PBE0-D3(BJ)//ωB97X-D3(BJ) run on InCl2⁻ formation through loss of neutral SiCl3 in DEA to gaseous In(SiCl3)Cl2 (remark: not checked against measurements) finished: thermochemical threshold energy at 0 K = -0.79 eV
a collision-limit estimate on PBE0-D3(BJ) with Lindemann falloff run on the gas-phase reaction WOCl → WCl + O (remark: not checked against measurements) finished: log10 of an upper bound on the rate constant in s⁻¹ (300 °C, in 100 Pa of N2) = -53.5
HSE06 on r2SCAN geometries run on amorphous In-Ga oxide (In:Ga = 1:1), In atom (bonded to 5 O; 3.55 Å from the defect) at interstitial H (charge -1; as H on metal; nearest metals Ga at 1.8 Å, In at 2.0 Å, In at 2.7 Å, In at 3.1 Å and In at 3.4 Å) (remark: such values missed their lab check, which had only other elements; a learned potential made the glass; usually not the lowest form at this charge; includes a lasting rearrangement of the glass) finished: quadrupole coupling C_Q of ¹¹⁵In = -228 MHz
harmonic transition-state theory on RPBE//rev-vdW-DF2 run on CH3C(C)CH2(a) → CH3C(C)CH(a) + H(a) on NiAl(110)-Al/Ni finished: log10 of the forward rate constant in s⁻¹ (200 °C) = 1.2, log10 of the forward rate constant in s⁻¹ (300 °C) = 3.3, log10 of the forward rate constant in s⁻¹ (400 °C) = 4.7, log10 of the backward rate constant in s⁻¹ (300 °C, per site at unit coverages) = 5.2
r2SCAN run on antipolar orthorhombic (Pbca) HfO2 with Sr on 3.12% of the cation sites and compensating vacancies on 1.56% of the O sites, clamped to the polar phase's (111) plane at -3% biaxial strain, in its own lowest orientation, one quasi-random Hf31SrO63 cell (remark: not checked against measurements) finished: shortest edge of the pseudocubic cell = 4.965 Å, middle edge of the pseudocubic cell = 5.041 Å, longest edge of the pseudocubic cell = 5.186 Å
HSE06-D3(BJ)//r2SCAN+rVV10 run on amorphous SiO2 surface with an OH density of 4.1 nm⁻², reaction Hacac → acac* + H* (by O-H scission, opening one of the surface's Si-O bonds; Hacac = acetylacetone (enol)), cell footprint 1.45 nm² (remark: not checked against measurements; one patch of a glass that a learned potential made; the slab has a lower form) finished: reaction energy (from the separated reactants to the adsorbed products) = -0.96 eV
r2SCAN on r2SCAN+rVV10 geometries run on OH-terminated m-HfO2(001) (7.6 bridging OH nm⁻²), surface O atom (bonded to H and 2 Hf, and to Hf of the adsorbate; 0.3 Å above the adsorbate-free surface's top heavy atom) beside reacted Hf(NMe2)4 (turned into C8H25HfN4 (with H from the slab, on Hf and O)), θ = 0.95 nm⁻² (remark: other products may be lower) finished: Bader charge of O (ground state) = -1.34 e, Bader charge of O (with the core hole, counting its charge) = -0.94 e
r2SCAN+rVV10 run on AlCl3 adsorbed on Si(111), with one H on each top Si atom, coverage 0.87 per nm², intact finished: net Bader charge on the adsorbate = -0.01 e, vacuum level shift on adsorption = 0.78 eV
B2GP-PLYP-D3(BJ)//ωB97X-D3(BJ) run on the gas-phase dissociative electron attachment e⁻ + FeF(CO) → Fe(CO) + F⁻ (remark: not checked against measurements; spin-contaminated; a ground state's spin is unsure) finished: thermochemical threshold energy at 0 K = 2.40 eV
HSE06 (partly with r2SCAN force constants) + T-matrix and Boltzmann transport run on diamond-cubic Ge [Fd-3m, No. 227], substitutional selenium dopant, charge state +1, 1 unpaired electron, free-carrier scattering neglected, defect concentration 1 × 10²⁰ cm⁻³, T = 300 K, RTA (remark: the same calculation in r2SCAN missed its lab check on dopants that give free carriers; leaves out scattering by the defect's spin or reorientation; from a small supercell, whose images affect the defect strongly) finished: phonon frequency (below which 50% of the heat is carried) = 1.1 THz, phonon mean free path (below which 50% of the heat is carried) = 700 nm
dielectric-dependent r2SCAN hybrid on r2SCAN geometries run on GaAs [F-43m], S on As's site at the Ga core of the 30° Shockley partial, Burgers vector 1/6⟨112⟩, line along ⟨110⟩, glide plane (111), core structure: glide set, with its core atoms paired along the line, one defect per 16.0 Å of line (remark: the same calculation in r2SCAN missed its lab check in Si; includes the potential of a charged line, which depends on the cell) finished: binding energy to the dislocation (positive if they attract, charge +1) = 0.46 eV
r2SCAN run on wurtzite GaN [P63mc, No. 186], complex formed by gallium-site iron and interstitial hydrogen, charge +1, C3v symmetry, atom: the defect's H, with 1 N and 1 Fe as neighbours finished: on-site force constant (stiffest axis, with all other atoms held) = 41.3 eV/Å², on-site force constant (middle axis, with all other atoms held) = 2.10 eV/Å², on-site force constant (softest axis, with all other atoms held) = 2.03 eV/Å², harmonic zero-point energy with H less that with D = 85 meV
ωB97X-D3(BJ) run on gaseous AlH3(SMe2), name: (dimethyl sulfide)trihydridoaluminium finished: Hirshfeld charge on the Al atom = 0.23 e, Hirshfeld charge on each lone H on the central Al = -0.19 e, Hirshfeld charge on the dimethyl sulfide ligand = 0.33 e
PBEsol on rescaled r2SCAN geometries run on Al [Fm-3m, No. 225], defect pair of interstitial hydrogen and off-center fluorine substituting for aluminum, supercell size: 108 sites (remark: not checked against measurements; takes r2SCAN's k-mesh correction, which is too large for this functional; may include binding to the vacancy beside F; the interaction reaches far, so further shells and periodic images may matter) finished: binding energy (of the most stable configuration found, positive if they attract) = 0.371 eV
HSE06 run on Ge dangling bond back-bonded to three Ge atoms near the GeO2/Ge(001) interface, 1.5 Å into the Ge from interface 2, total charge 0, reaction: Ge• + HF → Ge-F + H (remark: one path at one site in one model; the released atom ends up bonded, not free; more than one step, with one saddle converged; not checked against measurements) finished: energy of the transition state relative to the neutral dangling bond alone and HF in the gas = 1.38 eV
optB88-vdW//rev-vdW-DF2 run on BH2F* → BH2* + F* on Rh(111) (remark: not checked against measurements) finished: reaction energy (each species adsorbed separately) = -0.47 eV
transition-state theory on rev-vdW-DF2//r2SCAN+rVV10 (no better than guessing on published processes) run on bare Ru(0001) versus methylated amorphous SiO2 (a model of SiOCH), with 2.8 Si-CH3 and 1.4 OH per nm², initial uptake of bis(ethylcyclopentadienyl)ruthenium after the inhibitor butanal (100 Pa; a layer with a one-molecule gap in each cell wherever it stays), precursor at 10 Pa (remark: this method missed its lab check on sticking probabilities; first steps on ideal surfaces, not a film's selectivity; one patch of a glass that a learned potential made; the slab may have a lower form; this approach missed its lab check on selectivity; uptake on Ru(0001) may be too high; uptake on SiOCH may be too high) finished: log10 of the uptake rate on Ru(0001) over that on SiOCH (250 °C) = 17.2, log10 of the uptake rate on Ru(0001) over that on SiOCH (350 °C) = 13.8
transition-state theory on optB88-vdW//r2SCAN+rVV10 run on clean copper (111) surface, reaction SiPh(OMe)3 → C9H13O3Si* + H* (by C-H scission; SiPh(OMe)3 = trimethoxy(phenyl)silane), cell footprint 1.48 nm², gas pressure set to 10 Pa (remark: r2SCAN+rVV10 missed its lab check on sticking probabilities) finished: Arrhenius activation energy of the reaction from the adsorbed state (250 °C) = 1.21 eV, log10 of the rate constant of the reaction from the adsorbed state in s⁻¹ (250 °C) = 1.4, log10 of the reverse rate constant in s⁻¹ (250 °C) = 6.7, log10 of the reaction probability per collision (250 °C) = -9.7
RPBE//r2SCAN+rVV10 run on hydrogen-terminated Si(001)-2×1 surface with SB steps in the non-rebonded configuration, reaction H* + H* → H2(g) (recombinative desorption) at two neighbouring atoms of a step's edge (Si-H and Ge-H), cell cross-section 4.73 nm² parallel to the surface (remark: not checked against measurements; a state with two lone dangling bonds may have a lower, spin-polarized form) finished: reaction energy (to the adsorbed products, before desorption) = 1.90 eV
r2SCAN + T-matrix and Boltzmann transport run on β-Si3N4 [P63/m], Y on Si's site, charge -1, no free-carrier scattering, 1e20 defects/cm³, averaged over directions (remark: this method missed its lab check on dopants that give free carriers; the defect's scattering is probably a little low; this method makes the pure crystal's conductivity far too high) finished: added thermal resistivity at 300 K = 13 m K/kW
RPBE//rev-vdW-DF2 run on CH2CCHCCH2 adsorbed on Al-terminated θ-CuAl2(001) (remark: the same calculation in rev-vdW-DF2 missed its lab check) finished: formation energy (against CH4(g) and H2(g)) = 6.51 eV
r2SCAN run on W [Pm-3n, No. 223], O_{i} diffusion, highest-energy TS for 3D migration, O neighbors: 5 W finished: shortest O-W distance = 1.94 Å, distance of O from the nearest ideal W site = 1.62 Å, length of O's hop = 1.38 Å
PBEsol run on tetragonal P42/nmc phase of Hf0.5Zr0.5O2 with 3.12% of the O sublattice left vacant without charge compensation, epitaxial constraint: polar phase (111), biaxial strain 0%, orientation of lowest energy for this phase, 1 SQS, Hf16Zr16O62 (remark: not checked against measurements) finished: mean optical permittivity = 5.89
ωB97X-D3(BJ) run on gaseous SnMe3(SiMe3)⁺, doublet, cation of: trimethyl(trimethylsilyl)tin finished: Sn-C distance (center to ligand) = 2.116 Å, Sn-Si distance = 2.783 Å, C-Sn-C angle = 117 degrees, C-Sn-Si angle = 100 degrees
RPBE//rev-vdW-DF2 run on decomposition CH3CH(CH2)NCHCNC* → CH3C(CH2)NCHCNC* + H* over Ni-terminated δ-Ni2Si(100), indexed with b < a < c (remark: not checked against measurements) finished: reaction energy (each species adsorbed separately) = 0.07 eV
RPBE + a Boltzmann size-effect model run on Al5W [P6322, No. 182], monocrystalline, zero surface specularity, mean over crystallographic orientations (remark: not checked against measurements; its bulk resistivity comes from a calculation that missed its lab check) finished: thin-film resistivity at 295 K (5 nm thick) = 35.6 μΩ cm, thin-film resistivity at 295 K (10 nm thick) = 24.9 μΩ cm, thin-film resistivity at 295 K (20 nm thick) = 18.8 μΩ cm, thin-film resistivity at 295 K (50 nm thick) = 14.9 μΩ cm
RPBE on r2SCAN+rVV10 geometries run on Ir single atom on defective free-standing 1H-MoSe2 monolayer with a seven-atom vacancy (1 Mo + its 6 Se neighbours) (remark: the same calculation in r2SCAN+rVV10 missed its lab check; includes a lasting relaxation of the sheet; the empty opening is metastable) finished: binding energy (at its deepest site, against the free atom, positive if bound) = 7.55 eV, energy relative to an adatom on the pristine sheet (at its deepest site) = -5.36 eV
HSE06 run on a-In-Ga-O (In:Ga = 2:1) containing an O_i defect, O_a–O_b peroxo species when q = 0, r(O_a–In) = 2.26, 2.35 Å, r(O_b–Ga) = 1.93 Å, r(O_b–In) = 2.21, 2.40 Å (remark: a learned potential made the glass; not checked against measurements, and a related check on crystals missed; a single hole may be bound too weakly; one site in one model; includes a lasting rearrangement of the glass) finished: transition level below conduction band (-1/-2) = 1.33 eV, transition level above valence band (-1/-2) = 1.24 eV
HSE06-D3//r2SCAN+rVV10 run on SiH3(NMe2) adsorbed on fluorinated wurtzite ZnO(10-10), with 11.9 F per nm², coverage 0.75 per nm², reacted: split into SiC2H8N (on O) and H (on Zn), 1 Si-H bond opened (remark: not checked against measurements; the surface is metastable, as it has a lower form; other products may be lower) finished: reactive adsorption energy from the gas (negative if exothermic) = -1.38 eV
transition-state theory on rev-vdW-DF2//r2SCAN+rVV10 run on otherwise clean In0.5Ga0.5P(110) surface, reaction CH3* + H* → CH4(g) (recombinative desorption) at two bonded surface atoms (Ga-CH3 and P-H), cell cross-section 1.36 nm² parallel to the surface (remark: r2SCAN+rVV10 missed its lab check on barriers; a higher saddle may lie on the way; one random arrangement of the alloy) finished: log10 of the rate constant of crossing the barrier in s⁻¹ (400 °C) = 1.0, log10 of the rate constant of crossing the barrier in s⁻¹ (550 °C) = 3.2, log10 of the rate constant of crossing the barrier in s⁻¹ (700 °C) = 4.8
r2SCAN+rVV10 run on clean ruthenium (0001) surface, reaction MoO2Cl2 → MoO2Cl* + Cl* at a full inhibitor layer of butylphosphonic acid (bound by BuPO3H2 → PC4H10O3* + ½ H2; 5.7 per nm²), cell footprint 1.57 nm² (remark: an inhibitor lifts off the surface, over an unknown barrier; includes a rearrangement of the surface; the inhibitors move aside, over an unknown barrier; the reference layer relaxed to a lower form) finished: Bader charge of the reacting Mo atom at the transition state = 2.31 e, Bader charge of the reacting Cl atom at the transition state = -0.44 e
PBEsol (partly with r2SCAN force constants) + T-matrix and Boltzmann transport run on MgO [Fm-3m], C on O's site, neutral, 2 unpaired electrons, 1e20 defects/cm³ (remark: the same calculation in r2SCAN missed its lab check; leaves out scattering by the defect's spin or reorientation; the change in the bonds probably reaches beyond the atoms calculated) finished: lattice thermal conductivity at 300 K (free paths limited by boundaries to 20 nm) = 17.5 W/(m K), lattice thermal conductivity at 300 K (free paths limited by boundaries to 100 nm) = 27.4 W/(m K), lattice thermal conductivity at 300 K (free paths limited by boundaries to 1000 nm) = 36.3 W/(m K)